DFT results

crystal, symmetry, case, theory, result
CoCuAl2, I4/mmm, "+2% uniaxial strain along [110], other dimensions held", DFT-PBEsol, density of states within about 0.2 eV of the Fermi energy 0.490 states/eV per atom; strain energy 3.103 meV per atom; axial stress under uniaxial loading (tensile positive) 4.041 GPa
NiPt3Te4, Fmmm, +3% biaxial strain in the (001) plane, DFT-r2SCAN, density of states within about 0.2 eV of the Fermi energy 0.140 states/eV per atom; strain energy 14.04 meV per atom; half-trace of the in-plane stress tensor (compression negative) 2.938 GPa